hexagonal Ho2CoC (No. 194) was studied in DFT-r2SCAN (remark: 4f moments left out; the magnetic order is undecided), where its net magnetic moment equals 0.27 μB/atom.
Within r2SCAN+rVV10, monoclinic La2Mg2Sb3 (No. 12) (remark: the magnetic order is undecided) is found to have a net magnetic moment of 0.05 μB/atom.
Within DFT-PBEsol, tetragonal yttrium dicarbide (No. 139) is found to have a net magnetic moment of 0.00 μB/atom.
Pb2CdTeO6 (P21/c) was studied in r2SCAN+rVV10, where its net magnetic moment equals 0.00 μB/atom.
Within r2SCANh, NaCl-type magnesium selenide is found to have a net magnetic moment of 0.00 μB/atom.
Within DFT-r2SCAN, tetragonal LaIrGe (No. 109) is found to have a net magnetic moment of 0.00 μB/atom.
tetragonal Be15ZnSi16As32 (No. 82) was studied in r2SCANh, where its net magnetic moment equals 0.00 μB/atom.
Mg8Hg4Zn4TeS15 (Cm) was studied in r2SCANh, where its net magnetic moment equals 0.00 μB/atom.